Computed values

With PBE0-D3(BJ)/SMD//B3LYP-D4, we obtain for the oxidation of the Si–H bond in the SiGe cluster model Si(GeH3)(OH)2–H by H2O2 in aqueous solution (3 further explicit waters, etchant at 1 mol/L, multistep oxidation) (remark: this method missed its lab check; in ωB97M-V/SMD it lies below a neighboring minimum, so is no barrier from that side) a ΔG at 25 °C from the separated reactants to the first transition state (Si–O bond formation with hydrogen transfer) of 64.2 kJ/mol. With ωB97M-V/SMD//B3LYP-D4, we obtain for aqueous Ge-Si scission with HF as the etching species (Ge(OH)3-SiH3 cluster for SiGe) (3 further explicit waters, etchant at 1 mol/L, associative path) (remark: this method missed its lab check; in ωB97M-V/SMD it lies below a neighboring minimum, so is no barrier from that side) a Gibbs free energy of the first transition state (Ge-F bond formation and 2 H transfers) relative to the separated reactants at 25 °C of 43.3 kJ/mol, a Gibbs energy of the Ge–Si cleavage transition state (TS2) at 25 °C measured from the reactants at infinite separation of 167.7 kJ/mol and a relative free energy of TS3 (2 H transfers, 25 °C, isolated reactants = 0) of 168.2 kJ/mol. Calculations on HF2⁻ attack in water that cleaves the Ge–O bond of GeF3-OSiH3 (a molecular model of SiGe oxide) (3 further explicit waters, etchant at 1 mol/L, associative path) with LC-ωPBE-D3(BJ)/SMD//B3LYP-D4 (remark: this method missed its lab check; no saddle was found, so a constrained structure stands in for it; in ωB97M-V/SMD it lies below a neighboring minimum, so is no barrier from that side) yield a ΔG of TS1 for Ge-F bond formation at 25 °C with respect to the separate reactants of 31.6 kJ/mol. Calculations on the aqueous cleavage of the Si-F bond of Si(SiH3)3-F (a cluster model of silicon after a halogen's etch) by water (3 further explicit waters, in pure water, associative path) with ωB97M-V/SMD//B3LYP-D4 (remark: this method missed its lab check; in ωB97M-V/SMD it lies below a neighboring minimum, so is no barrier from that side) yield a Gibbs free energy of the first transition state (Si-O bond formation and 2 H transfers) relative to the separated reactants at 25 °C of 71.8 kJ/mol. With PBE0-D3(BJ)/SMD//B3LYP-D4, we obtain for the aqueous oxidation of the Ge-Ge bond of Ge(GeH3)(OH)2-GeH3 (a cluster model of germanium) by peracetic acid with HF (3 further explicit waters, etchant at 1 mol/L, its parts already together, multistep oxidation) (remark: this method missed its lab check; no saddle was found, so a constrained structure stands in for it) a ΔG of TS1 for Ge-O bond formation at 25 °C with respect to the separate reactants of 53.4 kJ/mol. Calculations on the aqueous oxidation of the Ge-H bond of Ge(SiH3)F2-H (a cluster model of SiGe) by HO2⁻ (3 further explicit waters, etchant at 1 mol/L, multistep oxidation) with r2SCAN-D4/SMD//B3LYP-D4 (remark: this method missed its lab check; no saddle was found, so a constrained structure stands in for it) yield a ΔG of TS1 for Ge-O bond formation at 25 °C with respect to the separate reactants of 11.9 kJ/mol. With PBE0-D3(BJ)/SMD//B3LYP-D4, we obtain for the aqueous cleavage of the Ge-Ge bond of Ge(OGeH3)3-GeH3 (a cluster model of germanium under its native oxide) by water (3 further explicit waters, in pure water, associative path) (remark: this method missed its lab check; in ωB97M-V/SMD it lies below a neighboring minimum, so is no barrier from that side) a Gibbs free energy of the first transition state (Ge-O bond formation and 2 H transfers) relative to the separated reactants at 25 °C of 79.9 kJ/mol. With r2SCAN-D4/SMD//B3LYP-D4, we obtain for the aqueous cleavage of the Si-Ge bond of SiH(GeH3)(SiH3)-GeH3 (a cluster model of SiGe) by HF (3 further explicit waters, etchant at 1 mol/L, associative path) (remark: this method missed its lab check; in ωB97M-V/SMD it lies below a neighboring minimum, so is no barrier from that side) a Gibbs free energy of the first transition state (Si-F bond formation and 2 H transfers) relative to the separated reactants at 25 °C of 74.1 kJ/mol and a G(TS3, H transfer) − G(isolated reactants) at 25 °C of 90.1 kJ/mol. With ωB97M-V/C-PCM//B3LYP-D4, we obtain for the aqueous cleavage of the Ge-O bond of GeH2(GeH3)-OH (a cluster model of germanium) by H2O2 (keeping its O-O bond) (3 further explicit waters, etchant at 1 mol/L, associative path) (remark: this method missed its lab check; in ωB97M-V/SMD it lies below a neighboring minimum, so is no barrier from that side) a Gibbs free energy of the first transition state (Ge-O bond formation and 2 H transfers) relative to the separated reactants at 25 °C of 99.9 kJ/mol and a free energy at 25 °C of the transition state TS2 for Ge–O cleavage with 2-fold H transfer relative to the reactants at infinite separation of 103.2 kJ/mol. With PBE0-D3(BJ)/SMD//B3LYP-D4, we obtain for the Si-N bond-breaking reaction in wet etching of silicon nitride by aqueous H3PO4 plus H3O⁺ (cluster model Si(NH2)2F-NHSiH3) (3 further explicit waters, etchant at 1 mol/L, its parts already together, associative path) (remark: this method missed its lab check; in ωB97M-V/SMD it lies below a neighboring minimum, so is no barrier from that side) a ΔG of TS1 for Si-O bond formation at 25 °C with respect to the separate reactants of -16.8 kJ/mol and a G(TS5) − G(separated reactants) for H transfer at 25 °C of -125.3 kJ/mol. Calculations on the reaction Si(OH)3-OH + H2O (Si–O cleavage, aq) (3 further explicit waters, in pure water, associative path) with r2SCAN-D4/SMD//B3LYP-D4 (remark: this method missed its lab check; in ωB97M-V/SMD it lies below a neighboring minimum, so is no barrier from that side) yield a ΔG of TS1 for Si-O bond formation at 25 °C with respect to the separate reactants of 54.2 kJ/mol, a free energy of the second transition state (2 hydrogen transfers) with respect to the isolated reactants at 25 °C of 73.9 kJ/mol and a relative free energy of TS3 (2 H transfers, 25 °C, isolated reactants = 0) of 73.8 kJ/mol. Calculations on the aqueous cleavage of the Si-Ge bond of SiH2(GeH3)-GeH3 (a cluster model of SiGe) by NH3 (3 further explicit waters, etchant at 1 mol/L, direct path with no adduct) with ωB97M-V/SMD//B3LYP-D4 (remark: this method missed its lab check; no saddle was found, so a constrained structure stands in for it) yield a Gibbs free energy of the first transition state (Si-N bond formation and Si-Ge bond cleavage) relative to the separated reactants at 25 °C of 118.3 kJ/mol. Calculations on hydrolytic cleavage of the boron–nitrogen bond of the SiBN model compound B(OH)2-NHSiH3 by H2O in an aqueous medium (3 further explicit waters, in pure water, associative path) with PBE0-D3(BJ)/SMD//B3LYP-D4 (remark: this method missed its lab check; in ωB97M-V/SMD it lies below a neighboring minimum, so is no barrier from that side) yield a ΔG of TS1 for B-O bond formation at 25 °C with respect to the separate reactants of 66.0 kJ/mol. With PBE0-D3(BJ)/SMD//B3LYP-D4, we obtain for Ge–Ge bond rupture on OH⁻ attack in aqueous medium (germanium represented by the cluster Ge(GeH3)F2–GeH3) (3 further explicit waters, etchant at 1 mol/L, associative path) (remark: this method missed its lab check; no saddle was found, so a constrained structure stands in for it; in ωB97M-V/SMD it lies below a neighboring minimum, so is no barrier from that side) a ΔG of TS1 for Ge-O bond formation at 25 °C with respect to the separate reactants of 31.3 kJ/mol. Calculations on the acidic hydrolysis of the SiC or SiCO cluster model SiF3-CH2SiH3 at its Si–C bond by H3O⁺ in the aqueous phase (3 further explicit waters, etchant at 1 mol/L, associative path) with LC-ωPBE-D3(BJ)/SMD//B3LYP-D4 (remark: this method missed its lab check; in ωB97M-V/SMD it lies below a neighboring minimum, so is no barrier from that side; the vibrations don't confirm a saddle; probably too high, as the hydronium must stay beside the bond) yield a ΔG of TS1 for Si-O bond formation at 25 °C with respect to the separate reactants of 65.3 kJ/mol. Calculations on the wet-etch step in which aqueous H2O2 breaks the Si-O bond of the SiO2 cluster model Si(OSiH3)F2-OSiH3 while keeping its own O-O bond (3 further explicit waters, etchant at 1 mol/L, associative path) with LC-ωPBE-D3(BJ)/SMD//B3LYP-D4 (remark: this method missed its lab check; in ωB97M-V/SMD it lies below a neighboring minimum, so is no barrier from that side) yield a ΔG at 25 °C from the separated reactants to the first transition state (Si–O bond formation with hydrogen transfer) of 52.4 kJ/mol. With r2SCAN-D4/SMD//B3LYP-D4, we obtain for H3PO4-promoted hydrolytic cleavage of the Si–O bond of SiF3-OSi(NH2)3 (a cluster representing silicon oxynitride) in water (3 further explicit waters, etchant at 1 mol/L, associative path) (remark: this method missed its lab check; no saddle was found, so a constrained structure stands in for it) a ΔG of TS1 for Si-O bond formation at 25 °C with respect to the separate reactants of 0.3 kJ/mol. With LC-ωPBE-D3(BJ)/SMD//B3LYP-D4, we obtain for the aqueous cleavage of the Ge-Si bond of GeHF2-SiH3 (a cluster model of SiGe) by OH⁻ (3 further explicit waters, etchant at 1 mol/L, associative path) (remark: this method missed its lab check; no saddle was found, so a constrained structure stands in for it; in ωB97M-V/SMD it lies below a neighboring minimum, so is no barrier from that side) a ΔG of TS1 for Ge-O bond formation at 25 °C with respect to the separate reactants of 33.5 kJ/mol. Calculations on the wet chemical oxidation of the Ge-Si bond in SiGe (cluster model Ge(SiH3)F2-SiH3) by HO2⁻ in water (3 further explicit waters, etchant at 1 mol/L, multistep oxidation) with ωB97M-V/SMD//B3LYP-D4 (remark: this method missed its lab check; no saddle was found, so a constrained structure stands in for it) yield a ΔG of TS1 for Ge-O bond formation at 25 °C with respect to the separate reactants of 18.5 kJ/mol. With LC-ωPBE-D3(BJ)/SMD//B3LYP-D4, we obtain for the aqueous oxidation of the Si-C bond of SiF3-CH3 (a cluster model of a low-k organosilicate) by H2SO5 (3 further explicit waters, etchant at 1 mol/L, its parts already together, multistep oxidation) (remark: this method missed its lab check; in ωB97M-V/SMD it lies below a neighboring minimum, so is no barrier from that side) a ΔG at 25 °C from the separated reactants to the first transition state (Si–O bond formation with hydrogen transfer) of 69.3 kJ/mol. Calculations on the Si–N bond-breaking reaction between NH3 and SiF3-NHSiH3 (silicon nitride in the cluster approximation) under aqueous conditions (3 further explicit waters, etchant at 1 mol/L, associative path) with DLPNO-CCSD(T)/CBS//B3LYP-D4 plus ωB97M-V/SMD solvation (remark: this method missed its lab check; no saddle was found, so a constrained structure stands in for it; in ωB97M-V/SMD it lies below a neighboring minimum, so is no barrier from that side) yield a ΔG at 25 °C from the separated reactants to the first transition state (Si–O bond formation with hydrogen transfer) of 31.1 kJ/mol. Calculations on the splitting of the silicon–fluorine bond of Si(SiH3)3–F (a cluster mimicking silicon etched with a halogen) by solvent water with assistance from HF (3 further explicit waters, etchant at 1 mol/L, associative path) with LC-ωPBE-D3(BJ)/SMD//B3LYP-D4 (remark: this method missed its lab check; no saddle was found, so a constrained structure stands in for it) yield a ΔG of TS1 for Si-O bond formation at 25 °C with respect to the separate reactants of 62.8 kJ/mol. Calculations on the aqueous-phase reaction in which the HO2⁻ anion oxidizes the Si-H bond of a Si(SiH3)F2-H cluster used to model silicon (3 further explicit waters, etchant at 1 mol/L, multistep oxidation) with PBE0-D3(BJ)/SMD//B3LYP-D4 (remark: this method missed its lab check; no saddle was found, so a constrained structure stands in for it) yield a ΔG of TS1 for Si-O bond formation at 25 °C with respect to the separate reactants of 20.1 kJ/mol. With ωB97M-V/C-PCM//B3LYP-D4, we obtain for the aqueous oxidation of the Si-Si bond of SiH2(OH)-Si(GeH3)3 (a cluster model of SiGe) by peracetic acid (3 further explicit waters, etchant at 1 mol/L, multistep oxidation) (remark: this method missed its lab check; in ωB97M-V/SMD it lies below a neighboring minimum, so is no barrier from that side) a Gibbs free energy of the first transition state (Si-O bond formation and 2 H transfers) relative to the separated reactants at 25 °C of 85.7 kJ/mol.